Simulation summary

GaAl3P4 (space group P-43m), Sr on Al's site, an ordered alloy, in the growth that favours it most, with chemical potentials relative to the elements of -2.39 eV for Sr and -1.25 eV for Al; r2SCAN with HSE06 band edges + a polaron self-interaction correction (remark: not converged with the cell's size; not checked against measurements); formation energy at the VBM for charge state 0 3.46 eV